Calculated properties

When La5BiAs4 [R-3m, #166] is calculated with r²SCAN+rVV10, the formation enthalpy is -1.71 eV atom⁻¹. When La3Mg2Ag [Cmmm] is calculated with r2SCAN meta-GGA, the formation enthalpy is -0.16 eV atom⁻¹. We ran r2SCAN meta-GGA on Ba2Pt5Ag5 [Pmmm] and found that its formation enthalpy is -0.43 eV atom⁻¹. When YMg5Ir2 [Immm, #71] is calculated with r2SCAN meta-GGA, the formation enthalpy is -0.39 eV atom⁻¹. We ran r²SCAN+rVV10 on C10H6F2N4 [P-1, #2] and found that its formation enthalpy is -0.12 eV atom⁻¹. When Ba3AgZn3 [C2/m, #12] is calculated with r2SCAN meta-GGA, the formation enthalpy is -0.19 eV atom⁻¹. We ran r2SCAN meta-GGA on Nb2MnPt3 [Cmmm, #65] and found that its formation enthalpy is -0.62 eV atom⁻¹. When Rb2PtC2 [P-3m1, #164] is calculated with r2SCAN meta-GGA, the formation enthalpy is -0.16 eV atom⁻¹. When Ca2Pt2Cd [Immm, #71] is calculated with r2SCAN meta-GGA, the formation enthalpy is -0.89 eV atom⁻¹. We ran r2SCAN meta-GGA on CaMnFeSi2 [I-4m2, #119] and found that its formation enthalpy is -0.39 eV atom⁻¹. When Li4Pd3PtO8 [C2/m, #12] is calculated with r2SCAN meta-GGA, the formation enthalpy is -1.19 eV atom⁻¹. When Cd3SnS2F6 [C2/m, #12] is calculated with r2SCAN meta-GGA, the formation enthalpy is -1.98 eV atom⁻¹.